Computed values

Formula; Space group; Functional; Result
Ta3V3Ir2; R32, rhombohedral; r²SCAN; "unscreened free-electron (Drude) plasma energy 3.75 eV; ħω of the lowest plasmon 23.52 eV; negative of the ratio of the real to the imaginary part of the permittivity at 633 nm 0.09; solar absorptance at zero transmittance 35 %; daylight transmittance of a 10 nm film 11 %; hyperbolic bandwidth 0.00 eV"
Hf6CuP2; P-62m, hexagonal; r²SCAN; calculated band gap 0.00 eV
NaLa2SbO6; R-3, rhombohedral; r²SCAN; ΔE(VB1–VB2) 0.32 eV
Ca3GaAs3; Pnma, orthorhombic; r2SCAN with spin–orbit coupling; "spin-splitting energy ΔE (VB) 0.00 meV; linear spin-splitting coefficient for holes 0.00 eV Å; conduction band spin-splitting energy 0.00 meV; CB spin-splitting coefficient α 0.00 eV Å"
CoGaTeO6; C2/c, monoclinic; r2SCAN+U; electron band mass 8.00 m_e
C6H12Ga4O18P6; P-1, triclinic; r2SCAN+rVV10; "single-crystal elastic constant C24 0.6 GPa; single-crystal elastic constant C25 4.1 GPa; single-crystal elastic constant C26 5.1 GPa; single-crystal elastic constant C34 6.1 GPa; single-crystal elastic constant C35 20.4 GPa; single-crystal elastic constant C36 -0.3 GPa"
NaTa2Si2O8(PO4); Cc, monoclinic; r²SCAN; "energy above the convex hull 2 meV per atom; cohesive energy of the solid 6.46 eV/atom; density 4.46 g/cc; formation energy with SOC -2.910 eV/atom"
Sc2Zn16Sn; R3m, rhombohedral; r²SCAN; "400–700 nm absorption cross section per volume of a sphere in water in the small-particle limit 7.7 μm²/μm³; 700–1350 nm absorption cross section per volume of a sphere in water in the small-particle limit 3.7 μm²/μm³"
GeSb4S7; P21/m, monoclinic; r2SCAN+rVV10 shifted to the HSE06 gap; "calculated absorption onset energy minus bandgap 0.20 eV; direct absorption onset at α = 10 μm⁻¹ 2.37 eV; absorption coefficient at 589 nm from direct transitions 3.2 per μm; limiting efficiency of a 0.5-micrometre-thick solar cell based on the direct absorption spectrum 23.4 %"
C6H12O4S; P21, monoclinic; r2SCAN+rVV10; "∂E_g/∂p 12.2 meV/GPa; calculated volume deformation potential of the band gap a_V -0.25 eV; calculated hydrostatic deformation potential of the lowest direct gap (dE/d ln V) -0.57 eV; bulk modulus (K) 20.2 GPa"
Cs2CeNp3O12; R-3m, rhombohedral; r²SCAN; formation energy from the elements -3.02 eV/atom
C34H44; P-1, triclinic; r2SCAN+rVV10; "n-type DOS effective mass 5.3 m_e; effective density of states in the conduction band at 300 K 3.1e+20 cm⁻³; energy difference between the first and second conduction bands 1.39 eV; hole eff. mass 18 m_e; valence-band density-of-states effective mass 7.4 m_e; effective density of states at the valence band edge at 300 K 5.1e+20 cm⁻³"
Mg2AgZn3; R-3m, rhombohedral; r²SCAN; "V_zz(Zn) -3.00 ×10²¹ V/m²; EFG asymmetry (Zn) 0.02; magnitude of e²qQ/h at the Zn site 8.85 MHz; highest Zn NQR frequency 2.65 MHz"
Li5AsS4Br2; Amm2, orthorhombic; r²SCAN; centroid of the occupied Br 4p PDOS (E_VBM = 0) -1.65 eV
CaCo2O4; I41/a, tetragonal; HSE; highest Co on-site moment magnitude within atom-centered spheres 1.77 μ_B
La3ScTe6; Pnnm, orthorhombic; r2SCAN+rVV10; "hole effective mass along [010] 0.19 m_e; hole effective mass along c 0.64 m_e; hole effective mass along the a axis 0.95 m_e"